{"compound": "VTiGe", "space_group": "P6̄2m", "method": "DFT-HSE06", "electronic DOS in a window of about ±0.2 eV centered on the Fermi energy [states/eV per atom]": 0.514}